InYAl2N4 (P3m1), under biaxial strain of +3% in the (0001) plane | PET-OMat-S (machine-learned potential) | volume per atom 14.3 Å³ per atom
Mg4ZnGa (P4/mmm), -1.5% uniaxial strain parallel to [100] | r2SCAN meta-GGA | crystal density 3.315 g/cc | average distance from each atom to its closest neighbor 2.842 Å | minimum first-shell coordination distance d_min of Zn 2.818 Å | distance from zinc to the furthest atom in its first coordination sphere 2.818 Å | ⟨ε⊥⟩ 0.596 %